DFT results

Task: estimate the derived from harmonic phonons (r²SCAN, with PBE+U's Born charges) result for MgPuO4 [Cmmm].
Answer: harmonic vibrational heat capacity per unit volume at 298 K calculated with r2SCAN 2.66 MJ/(m³·K)

Task: estimate the DFT (r2SCAN) result for NaYCu2O4 [P4/mmm].
Answer: harmonic vibrational heat capacity per unit volume at 298 K calculated with r2SCAN 2.98 MJ/(m³·K)

Task: estimate the DFT (r2SCAN) result for wurtzite-derived Zn2PN3.
Answer: harmonic vibrational heat capacity per unit volume at 298 K calculated with r2SCAN 2.63 MJ/(m³·K)

Q: What does derived from harmonic phonons (r²SCAN, with PBEsol+U's Born charges) give for Li3FeMoO5 [P1]?
A: The harmonic vibrational heat capacity per unit volume at 298 K calculated with r2SCAN is 3.51 MJ/(m³·K).

Task: estimate the DFT (r2SCAN) result for rhombohedral LaNiO3.
Answer: harmonic vibrational heat capacity per unit volume at 298 K calculated with r2SCAN 3.03 MJ/(m³·K)

Task: estimate the DFT (r2SCAN) result for MgBe2N2 [P-3m1].
Answer: harmonic vibrational heat capacity per unit volume at 298 K calculated with r2SCAN 3.09 MJ/(m³·K)

Task: estimate the DFT (r2SCAN) result for NaZnNi2O4 [C2/m].
Answer: harmonic vibrational heat capacity per unit volume at 298 K calculated with r2SCAN 3.50 MJ/(m³·K)

Task: estimate the derived from harmonic phonons (r²SCAN, with PBEsol+U's Born charges) result for Li4Cu2NiO5 [C2/m].
Answer: harmonic vibrational heat capacity per unit volume at 298 K calculated with r2SCAN 3.47 MJ/(m³·K)